Simulation summary

Crystal; Symmetry; System; Theory; Remark; Result
TiSnS3Se; P3m1; (0001)-plane biaxial strain: +1.6%; HSE06; doubtful: the step to a band edge, which was taken from another method's bands, may not hold here; computed direct gap E_g,dir 0.974 eV
Sn4GeSi3; R3m; (0001)-plane biaxial strain: +0.5%; r2SCAN; -; density of electronic states g(E) within roughly 0.2 eV on either side of the Fermi level 0.138 states/eV per atom
Pb2Zr2SSe5; Amm2; -; mBJ; doubtful; orientationally averaged effective hole mass (harmonic average) 0.951 m_0
HfV2N3; P-3m1; on the lattice of HfZr2N3; PBEsol; -; computed energy band gap 0.00 eV